compound; space group; system; theory; result; experiment
GaAlN2; P3m1; +3% biaxial strain in the (0001) plane; PW91+SOC; theoretical minimum direct band gap 2.537 eV; -
fcc Pb; -; -; PBEsol; bulk modulus B 47 GPa; bulk modulus 43 GPa (300 K)